{"formula": "Ti3TaNb2W3Al3", "sg": "Imm2", "case": "+2% biaxial strain in the (001) plane, other dimensions held", "xc": "r²SCAN", "lowest optical phonon at the zone centre (negative if imaginary) [cm⁻¹]": 77.65}
{"formula": "BaSrBr₂", "sg": "R3̄m", "xc": "r2SCAN+D3(BJ)", "density of states within about 0.2 eV of the Fermi level [states/eV per atom]": 0.565, "mean Fermi velocity [10⁵ m/s]": 2.353}
{"formula": "AuNaH₂", "sg": "R3̄m", "xc": "TASK", "mean electron mass [m_e]": 0.34}
{"formula": "Ti2N", "sg": "P-3m1", "case": "+3.6% shear strain between [11-20] and [1-100]", "xc": "LDA", "lowest optical phonon at the zone centre (negative if imaginary) [cm⁻¹]": 192.3}
{"formula": "Ir₂CaSiGe", "sg": "I4mm", "case": "+1% biaxial strain parallel to (100)", "xc": "PBEsol", "volume [Å³/atom]": 17.2}
{"formula": "Ga₃BP₄", "sg": "R3m", "case": "uniaxial [0001] strain of -2%", "xc": "PBEsol", "remark": "doubtful", "mean electronic relative permittivity": 10.70, "long-wavelength refractive index (mean over directions)": 3.272}
{"formula": "Ca₃PN₃", "sg": "P4/mmm", "xc": "PBEsol", "volume [Å³/atom]": 14.9}
{"formula": "Zn₄TaTi", "sg": "P4/mmm", "xc": "MACE-MPA-0 (machine-learned potential)", "volume [Å³/atom]": 15.0}